Calculated properties

formula, symmetry, case, theory, result
TiV3C2P2, #156, "selenium atom occupying a phosphorus lattice site (Se_P) (next to 3 Ti and 3 V), 1 of 8 replaced", hybrid DFT (HSE06), DOS near EF (about ±0.4 eV) 0.289 states/eV per atom
Ru2CoPtAl4, #65, "neutral ruthenium antisite on the platinum site (Ru_Pt), simulation box of 32 atoms", DFT-PBEsol, DOS near EF (about ±0.4 eV) 0.515 states/eV per atom; total magnetization of the cell 0.000 μ_B; highest spin moment of any atom 0.000 μ_B